Calculated properties

B$_2$NAs in Cm, No. 8 / DFT (PBEsol) / electronic DOS in a window of about ±0.2 eV centered on the Fermi energy 0.202 states/eV per atom / ⟨v$_F$⟩ 5.126 10⁵ m/s
Nb$_2$CAl MAX phase / DFT (PBEsol) / cell volume per atom 14.3 Å³/atom
TiTaCu$_6$ in Pmm2, No. 25 / r2SCAN meta-GGA / cell volume per atom 12.9 Å³/atom
Ba$_3$HfTi$_2$O$_9$ in P4mm, No. 99 / DFT (PBEsol) / effective mass of electrons 0.63 m_0